C11H9ClN2 in P-1 / r2SCAN+rVV10 shifted to the HSE06 gap / refractive index at 589 nm (at 16° from a): 1.62 / refractive index at 589 nm (nearly perpendicular to the ab plane): 1.98 / refractive index at 589 nm (at 17° from b): 2.20
NpPa₂Rb₂Se₆ in C2/m / r2SCAN+rVV10 shifted to the HSE06 gap / refractive index at 589 nm (at 28° from c): 2.25 / refractive index at 589 nm (at 12° from a): 2.55 / refractive index at 589 nm (along b): 2.76
V₂O₅ (vanadium(V) oxide) in P-1 / r2SCAN shifted to the HSE06 gap / refractive index at 589 nm (at 29° from a): 2.08 / refractive index at 589 nm (at 20° from c): 2.34 / refractive index at 589 nm (at 41° from b): 2.58
LiNaSeO₄ in I-4 / r2SCAN shifted to the HSE06 gap / refractive index at 589 nm (across c): 1.57 / refractive index at 589 nm (along c): 1.56